First-principles data

| crystal | space group | functional | volume [Å³/atom] |
|---|---|---|---|
| KLaSn2O6 | I-42m, #121 | DFT-LDA | 12.8 |